DFT (r2SCAN) gives β-Ga2Se3 (#9) a r2SCAN Boltzmann-transport lattice thermal conductivity κl along the best-conducting direction at 300 K of 6.43 W/mK.